Simulation summary

We ran HSE on the complex formed by Lu incorporated on the Hf sublattice and an O vacancy in monoclinic hafnium oxide (3-fold Hf-coordinated O site, mean distance 2.08 Å, total magnetic moment 0 μB for q = -1 and 1 μB for q = -2) (remark: the pair isn't bound at some charges) and found that its transition level above valence band (-1/-2) is 5.61 eV and its transition level below conduction band (-1/-2) is 0.11 eV.
We ran r2SCAN with HSE06 band edges on As incorporated on the O sublattice in rutile tin dioxide (remark: an unsure finite-size correction; the host's gap may be too narrow; this method missed its lab check) and found that its transition level above valence band (+5/+3) is 1.87 eV.
We ran r²SCAN on Mg incorporated on the Ge sublattice in alpha-quartz germanium dioxide (#152) (lowest-energy configuration for each charge state) (remark: a doubtful state; not checked against measurements) and found that its transition level above valence band (0/-1) is 1.18 eV, its pressure coefficient of the transition level's height above the valence band (0/-1) is 71 meV/GPa and its pressure coefficient of the transition level's depth below the conduction band (0/-1) is -30 meV/GPa.
We ran r²SCAN on S on O's site in HfZrO4 (Pc) (on the O site with 2 Hf + 1 Zr neighbours at a mean 2.11 Å, net spin 0 μB at charge +4 and 1 μB at charge +3, in a metastable form at charge +4) (remark: it has rearranged away from the named sites; one charge is never the lowest (negative U); this method missed its lab check) and found that its transition level above valence band (+4/+3) is 0.97 eV and its transition level below conduction band (+4/+3) is 3.50 eV.